| Compound | Space group | System | Theory | Remark | Result |
|---|---|---|---|---|---|
| hexagonal germania | - | Ge-site Ru, using elemental reference phases for the atomic chemical potentials | HSE06 | a hybrid suits this metal reservoir poorly; not checked against measurements | formation energy with Fermi level in mid gap 4.40 eV; most stable charge with Fermi level in mid gap 0.00 e; formation energy with Fermi level at valence band top (charge +2) 0.11 eV; formation energy with Fermi level at valence band top (charge +1) 1.61 eV; formation energy with Fermi level at valence band top (charge 0) 4.40 eV; formation energy with Fermi level at valence band top (charge -1) 9.24 eV |
| cubic dysprosia | - | interstitial Na atom, using elemental reference phases for the atomic chemical potentials | rev-vdW-DF2 with HSE06 band edges | a lower state may be missing; the guest's 4f shell is frozen; not checked against measurements | formation energy with Fermi level in mid gap 0.66 eV; most stable charge with Fermi level in mid gap 1 e |
| β-silicon nitride | - | interstitial Mn atom, using elemental reference phases for the atomic chemical potentials | HSE06 | a lower state may be missing; a hybrid suits this metal reservoir poorly; not checked against measurements | formation energy with Fermi level in mid gap 2.85 eV; most stable charge with Fermi level in mid gap 1 e; formation energy with Fermi level at valence band top (charge +2) -2.84 eV; formation energy with Fermi level at valence band top (charge +1) -0.04 eV; formation energy with Fermi level at valence band top (charge 0) 4.58 eV; formation energy with Fermi level at valence band top (charge -2) 14.60 eV |
| α-AlF3 | R-3c | Be on Al's site, with the pure elements as reservoirs | HSE06 | a lower state may be missing; not checked against measurements | formation energy with Fermi level in mid gap 3.82 eV; most stable charge with Fermi level in mid gap -1 e; formation energy with Fermi level at valence band top (charge +1) 5.74 eV; formation energy with Fermi level at valence band top (charge 0) 7.23 eV; formation energy with Fermi level at valence band top (charge -1) 9.08 eV |
| ordered Hf$_{0.5}$Zr$_{0.5}$O$_2$ | #4 | Hf-site Na, ordered alloy, chemical potentials referenced to the elemental phases | r2SCAN with HSE06 band edges | not checked against measurements | formation energy with Fermi level in mid gap 7.06 eV; most stable charge with Fermi level in mid gap -3 e |
| gallium antimonide | - | interstitial Al atom, using elemental reference phases for the atomic chemical potentials | rev-vdW-DF2 with HSE06 band edges | an unsure finite-size correction; a lower state may be missing; not checked against measurements | formation energy with Fermi level in mid gap 1.96 eV; most stable charge with Fermi level in mid gap 1 e |
| disilicon dinitride oxide | #36 | Si-site Sr, using elemental reference phases for the atomic chemical potentials | HSE06 | not checked against measurements | formation energy with Fermi level in mid gap 5.18 eV; most stable charge with Fermi level in mid gap -2 e; formation energy with Fermi level at valence band top (charge +2) 4.91 eV; formation energy with Fermi level at valence band top (charge -1) 8.91 eV; formation energy with Fermi level at valence band top (charge -2) 11.78 eV |
| 4H-silicon carbide | #186 | Si-site Ta, Wyckoff 2a site with 4 C neighbours, mean distance 1.88 Å, chemical potentials set to the elemental phases | r2SCAN with HSE06 band edges | not checked against measurements | formation energy with Fermi level in mid gap 2.28 eV; most stable charge with Fermi level in mid gap 1 e |
| bixbyite indium(III) oxide | #206 | In-site Ta, Wyckoff position 24d, 6 O neighbors, mean distance 2.19 Å, chemical potentials referenced to the elemental phases (Δμ$_i$ = 0) | HSE06 | a hybrid suits this metal reservoir poorly; not checked against measurements | formation energy with Fermi level in mid gap -6.50 eV; most stable charge with Fermi level in mid gap 2 e; formation energy with Fermi level at valence band top (charge +2) -9.11 eV |
| zinc-blende GeSi | F-43m | Sr on Si's site, with the pure elements as reservoirs | rev-vdW-DF2 with HSE06 band edges | not converged with the cell's size; not checked against measurements | formation energy with Fermi level in mid gap 2.06 eV; most stable charge with Fermi level in mid gap 0.00 e |
| C40 molybdenum disilicide | - | interstitial F atom, using elemental reference phases for the atomic chemical potentials | rev-vdW-DF2 with HSE06 band edges | an unsure finite-size correction; a lower state may be missing; not checked against measurements | formation energy with Fermi level in mid gap 2.01 eV; most stable charge with Fermi level in mid gap -1 e |
| YAl3N4 | Cm | As on N's site, an ordered alloy, on the 2a site with 4 Al neighbours at a mean 2.02 Å, with the pure elements as reservoirs | rev-vdW-DF2 with HSE06 band edges | a lower state may be missing; not checked against measurements | formation energy with Fermi level in mid gap 1.86 eV; most stable charge with Fermi level in mid gap 0.00 e |
| indium arsenide | - | In-site K, using elemental reference phases for the atomic chemical potentials | r2SCAN+rVV10 with HSE06 band edges | not converged with the cell's size; not checked against measurements | formation energy with Fermi level in mid gap 2.35 eV; most stable charge with Fermi level in mid gap 0.00 e |
| ScAl7N8 | Cm | Na on Sc's site, an ordered alloy, with the pure elements as reservoirs | r2SCAN with HSE06 band edges | not checked against measurements | formation energy with Fermi level in mid gap 6.03 eV; most stable charge with Fermi level in mid gap -2 e |
| ordered In$_{0.125}$Al$_{0.875}$N | #8 | In-site Ge, ordered alloy, chemical potentials referenced to the elemental phases | HSE06 | not checked against measurements | formation energy with Fermi level in mid gap -1.43 eV; most stable charge with Fermi level in mid gap 1 e; formation energy with Fermi level at valence band top (charge +1) -3.70 eV |
| ZnTe | F-43m | P on Te's site, with the pure elements as reservoirs | HSE06 | not checked against measurements | formation energy with Fermi level in mid gap 0.48 eV; most stable charge with Fermi level in mid gap -1 e; formation energy with Fermi level at valence band top (charge -1) 1.65 eV |